Simulation summary

At the r²SCAN+rVV10 with HSE06 band edges level, Fm-3m K2Te(111) on R-3m Ba3As2O8(0001) shows a ΔEv (K2Te relative to Ba3As2O8) of 2.94 eV and a ΔEc (K2Te relative to Ba3As2O8) of -0.553 eV.
At the r²SCAN+rVV10 with HSE06 band edges level, the P63/mmc MoTe2 (0001)/F-43m ZnTe (110) interface shows a ΔEv (MoTe2 relative to ZnTe) of 0.330 eV and a ΔEc (MoTe2 relative to ZnTe) of -0.495 eV.
According to r2SCAN, Mg in Al at 550 K has a ΔG_seg at grain boundaries of -0.323 eV, a minimum segregation energy of -0.421 eV and a solute misfit volume of 5.55 Å3.
According to r²SCAN+rVV10, R32 Ni3Se2 (01-12)/P6/mmm TaB2 (10-11), fit 2 has a work of separation per unit area of 1.63 J/m², a shortest film–substrate distance of 1.94 Å and a contact potential of 0.406 eV.
According to HSE06, as a correction to r²SCAN, a (01-12) slab of MgBaO2 [No. 152] has an ionization energy I from DFT-HSE06 of 5.88 eV and an electron affinity χ calculated with HSE06 of 1.17 eV.
According to r²SCAN+rVV10 with HSE06 band edges, the PtTeSe/ZrSeS vdW heterojunction (remark: this method failed a lab check: barrier for holes) has a ΔEv (ZrSeS relative to PtTeSe) of -0.556 eV.
According to r²SCAN+rVV10 with HSE06 band edges, Pmmn RuB2 (110)/Fddd InOF (100) (remark: this method failed a lab check: a barrier's change between two metals on one substrate) has an n-type Schottky barrier of -0.474 eV and a p-type Schottky barrier of 3.62 eV.
According to r²SCAN+rVV10 with HSE06 band edges, the F-43m ZnS (110)/Cmcm La3TaO7 (001) interface has a ΔEv (ZnS relative to La3TaO7) of 1.84 eV and a ΔEc (ZnS relative to La3TaO7) of 0.318 eV.
At the r²SCAN+rVV10 with HSE06 band edges level, the Immm CsO (011)/Pm-3m SrTiO3 (110) interface shows a ΔEv (CsO relative to SrTiO3) of 2.51 eV and a ΔEc (CsO relative to SrTiO3) of 2.41 eV.
At the r²SCAN+rVV10 with HSE06 band edges level, the Fm-3m RbCl (100)/P21/c Ag2SiS3 (001) interface shows a ΔEv (RbCl relative to Ag2SiS3) of -1.65 eV and a ΔEc (RbCl relative to Ag2SiS3) of 2.14 eV.
According to r²SCAN+rVV10, Pm-3m KZnF3(110) on Fd-3m Si(100), fit 4 has a shortest film–substrate distance of 1.77 Å.
According to r²SCAN+rVV10, P4/mbm Hf3Si2 (100)/I4/mcm Co2B (211) has a work of separation per unit area of 4.54 J/m², a shortest film–substrate distance of 2.26 Å and a contact potential of -1.52 eV.
At the r2SCAN level, W3Os on amorphous HfSiO4 (remark: a learned potential made the glass) shows a Φm of the separated electrode of 4.27 eV and a W_sep (unrelaxed) of 2.04 J/m².
According to HSE06 with spin–orbit coupling, the In0.25Al0.125Ga0.625As/AlAsSb (25% Sb) interface on GaAs(001) has a ΔEc (AlAs0.75Sb0.25 relative to In0.25Al0.125Ga0.625As) of 0.153 eV, a ΔEv (In0.25Al0.125Ga0.625As relative to AlAs0.75Sb0.25) of 0.0968 eV, a computed energy gap of In0.25Al0.125Ga0.625As of 1.16 eV and a computed energy gap of AlAs0.75Sb0.25 of 1.41 eV.
In experiments on Au on TiO2 (amorphous), the Schottky barrier for electrons is 0.75 eV (303 K, ideality factor 15.6, ALD film, nanostructured Au contacts, I-V). According to r²SCAN+rVV10 with HSE06 band edges, Au(111) on TiO2(001) (brookite structure) has an n-type Schottky barrier of 0.967 eV.
According to r²SCAN+rVV10, Pnma Cr3C (010)/Im-3m W (110) has a work of separation per unit area of 6.52 J/m², a shortest film–substrate distance of 2.44 Å and a contact potential of -0.716 eV.